Calculated properties

Within HSE06-D3(BJ)//r2SCAN+rVV10, the reaction SnCl4 → SnCl3* + Cl* (opening one of the surface's Si-Si bonds) on Si(100) (2×1) reconstructed surface with every dimer atom capped by one H (A = 1.18 nm² per cell) (remark: r2SCAN+rVV10 missed its lab check on barriers; other bonds change too) is found to have an activation energy E_a referenced to the adsorbed state of 1.30 eV and a saddle-point energy relative to the isolated reactants of 0.73 eV.
Within rev-vdW-DF2//r2SCAN+rVV10, the etch step (*O)SiF3 + MeOH(g) → *OH + SiF3(OCH3)(g) (MeOH breaking the last Si-O back bond; once the site has reacted with 2 HF) on a-SiO2 (4.1 OH/nm²) (surface Si with pre-reaction bonds to F of 1.56, 1.57 and 1.57 Å and to O of 1.60 Å, of which the 1.60 Å one breaks, lateral cell area 1.45 nm²) (remark: r2SCAN+rVV10 missed its lab check on barriers; one patch of a glass that a learned potential made; one site of one small amorphous model; the surface is metastable, as it has a lower form) is found to have a forward barrier from the adsorbed state of 1.14 eV, a ΔE_TS vs. isolated reactants of 0.44 eV and an energy barrier for the back reaction from the adsorbed product complex of 0.78 eV.